Simulation summary

Formula; System; Functional; Remark; Segregation energy from the same defect in bulk CuAl2 (negative if bound) [eV]
diffusion of the interstitial F along the (112)[1-10] symmetric tilt grain boundary in θ-CuAl2; -; RPBE; not checked against measurements; -0.28
diffusion of the interstitial N along the coincidence interface of Al-terminated θ-CuAl2(001) with Ta-terminated WC-type TaN(0001); matched at 3:15 surface cells, rotated by 15°, TaN strained by 0.1% and -3.7%; GGA-PBEsol; "the same calculation in r2SCAN missed its lab check; an idealized interface; some host atoms leave their sites in the lowest form"; -0.46